First-principles data

| Compound | System | Method | Remark | Result |
|---|---|---|---|---|
| bare ruthenium(0001) | reaction MoO2Cl2 → MoO2Cl* + Cl* at a full inhibitor layer of acetylacetone (enol) (bound by Hacac → C5H7O2* + ½ H2; 2.5 per nm²), 1.57 nm² supercell, gas pressure 10 Pa | transition-state theory on r2SCAN+rVV10 | not checked against measurements; from a constrained structure, not a true saddle; other bonds change too; the product can fall back, so it assumes a further step that takes 1 s; the top may be a constrained point on the way into the layer; with estimated vibrations | log10 of the net rate per site in s⁻¹ at 250 °C, ignoring competing reactions -6.4; log10 of the net rate per site in s⁻¹ at 400 °C, ignoring competing reactions -8.0; log10 of the net rate per site in s⁻¹ at 550 °C, ignoring competing reactions -9.0 |
| wurtzite CoO(0001) with 5.7 bridging OH per nm² (a model of native cobalt oxide) | reaction [C4H9S]* + HfCl4 → Cl* + [C4H9S]HfCl3 at a full inhibitor layer of butanethiol (bound by BuSH + OH* → C4H9S* + H2O; 5.7 per nm²), 1.40 nm² supercell, gas pressure 10 Pa | transition-state theory on optB88-vdW//r2SCAN+rVV10 | not checked against measurements; from a constrained structure, not a true saddle; the final products' energy is unknown; this method nearly closes the oxide's gap; with estimated vibrations | log10 of the net rate per site in s⁻¹ at 150 °C, ignoring competing reactions -36.6; log10 of the net rate per site in s⁻¹ at 250 °C, ignoring competing reactions -29.8; log10 of the net rate per site in s⁻¹ at 350 °C, ignoring competing reactions -25.2 |
| TiN(111), with a full layer of O in the places of the next N, and H on one O in three, carrying the product of Mo(CO)6 → Mo(CO)5* + CO | reaction Mo(CO)5* + H2 → MoH(CO)5* + H* (with that H on an atom that held the fragment), 0.93 nm² cell, gas at 10 Pa | transition-state theory on r2SCAN+rVV10 | not checked against measurements; other bonds change too; the precursor's own reaction is doubtful; the product can fall back, so it assumes a further step that takes 1 s; the saddle may be that of another motion; with estimated vibrations | log10 of the net rate per site in s⁻¹ at 150 °C, ignoring competing reactions -14.7; log10 of the net rate per site in s⁻¹ at 250 °C, ignoring competing reactions -13.4; log10 of the net rate per site in s⁻¹ at 350 °C, ignoring competing reactions -12.6; log10 of the net rate per site in s⁻¹ at 450 °C, ignoring competing reactions -12.0 |
| bare molybdenum(110) | reaction [C5H4N]* + Ru(EtCp)2 → EtCp* + [C5H4N]Ru(EtCp)* (Ru(EtCp)2 = bis(ethylcyclopentadienyl)ruthenium) at a full inhibitor layer of pyridine (bound by pyridine → C5H4N* + ½ H2; 4.6 per nm²), 1.54 nm² supercell, gas pressure 10 Pa | transition-state theory on optB88-vdW//r2SCAN+rVV10 | not checked against measurements; from a constrained structure, not a true saddle; the final products' energy is unknown; with estimated vibrations | log10 of the net rate per site in s⁻¹ at 150 °C, ignoring competing reactions -63.8; log10 of the net rate per site in s⁻¹ at 250 °C, ignoring competing reactions -51.9; log10 of the net rate per site in s⁻¹ at 350 °C, ignoring competing reactions -43.8 |